Computed values

Q: What does r²SCAN+SOC give for MoFeIr2 [P4/mmm, tetragonal] (+1.2% axial strain in the [001] direction)?
A: The density of states within about 0.2 eV of the Fermi level is 0.655 states/eV per atom, the mean Fermi velocity is 4.120 10⁵ m/s, the energy relative to the unstrained cell is 2.596 meV/atom and the uniaxial stress, positive in tension is 5.038 GPa.